DFT results

r²SCAN shifted to the HSE06 gap gives Li2PdF4 (P21/c) a direct absorption edge (α = 1 μm⁻¹) of 4.20 eV, a calculated absorption onset energy minus bandgap of 1.24 eV, a direct absorption edge (α = 10 μm⁻¹) of 4.56 eV, a direct contribution to the absorption coefficient at 589 nm of 0.00 per μm and a theoretical maximum power conversion efficiency of a 0.5 μm thick solar cell from direct absorption of 1.8 %. r²SCAN+U shifted to the HSE06 gap gives CsBa$_{2}$Ti$_{2}$F$_{11}$ (I-4m2, tetragonal) a direct absorption edge (α = 1 μm⁻¹) of 3.26 eV, a calculated absorption onset energy minus bandgap of 0.02 eV, a direct absorption edge (α = 10 μm⁻¹) of 3.32 eV, a direct contribution to the absorption coefficient at 589 nm of 0.00 per μm and a theoretical maximum power conversion efficiency of a 0.5 μm thick solar cell from direct absorption of 1.1 %. r²SCAN shifted to the HSE06 gap predicts that banalsite (Na$_{2}$BaAl$_{4}$Si$_{4}$O$_{16}$) (Iba2, orthorhombic) has a direct absorption edge (α = 1 μm⁻¹) of 7.54 eV, a calculated absorption onset energy minus bandgap of 0.88 eV, a direct absorption edge (α = 10 μm⁻¹) of 8.19 eV, a direct contribution to the absorption coefficient at 589 nm of 0.00 per μm and a theoretical maximum power conversion efficiency of a 0.5 μm thick solar cell from direct absorption of 0.0 %. r²SCAN+U shifted to the HSE06 gap gives BaCo2F6 (P-31m) a direct absorption edge (α = 1 μm⁻¹) of 5.11 eV, a calculated absorption onset energy minus bandgap of 0.03 eV, a direct absorption edge (α = 10 μm⁻¹) of 8.02 eV, a direct contribution to the absorption coefficient at 589 nm of 0.00 per μm and a theoretical maximum power conversion efficiency of a 0.5 μm thick solar cell from direct absorption of 0.0 %.